DFT results

## fluorine incorporated in place of oxygen in the amorphous InGaZnO4 network, averaged over 3 sites where the replaced O was coordinated by 3 In and 1 Ga
HSE06 results
remark: a learned potential made the glass; not checked against measurements; some sites trap no further electrons; some of its traps are shallow in r2SCAN, and may ionise in a larger cell
transition level below conduction band (+1/-1): -1.14 eV